According to r²SCAN, Co substituting for Mo in A15 Mo3Al (Pm-3n) (16.7% Co) has a DOS within ~0.4 eV of E<sub>F</sub> of 0.580 states/eV per atom, a spin polarisation near the Fermi level of 3.16 %, a total spin moment m<sub>s</sub> of the cell of 1.562 μ_B and a max. atomic spin moment m<sub>s</sub> of 1.488 μ_B. According to r²SCAN, an oxygen substitutional on fluorine (OF) (3-fold site) in monoclinic Rb<sub>3</sub>LuF<sub>6</sub> (C2/m) (1 in 18) has a total spin moment m<sub>s</sub> of the cell of 1 μ_B and a max. atomic spin moment m<sub>s</sub> of 0.883 μ_B. At the LDA level, a rhodium substitutional on cobalt (RhCo) in cubic Laves phase NbCo<sub>2</sub> (1 in 16) shows a DOS within ~0.4 eV of E<sub>F</sub> of 1.536 states/eV per atom. At the r²SCAN level, the (100) surface of BaRu2BP (I4mm) (6.0 Å film) shows a workfunction of 3.67 eV. At the HSE06 level, the (11-20) facet of rhombohedral NaCd<sub>4</sub>P<sub>3</sub> (R-3m) (8.6 Å film) shows a theoretical direct band gap of 1.102 eV. According to HSE06, a mercury substitutional on silver (HgAg) in cubic Ca<sub>2</sub>AgIn (Fm-3m) (1 in 8) has a DOS within ~0.4 eV of E<sub>F</sub> of 0.506 states/eV per atom. At the LDA level, Rb₂InBiI₆ (R3) shows a hole effective mass (harmonic mean over directions) of 0.096 mₑ. At the HSE06 level, a neutral cadmium vacancy defect (VCd) (site 4 of 4) in monoclinic Cd<sub>4</sub>HgZnTe<sub>6</sub> (Cm) (36-atom cell, from the pure elements) (remark: doubtful: it includes the strain energy of another functional's geometry) shows an energy of formation of 3.33 eV.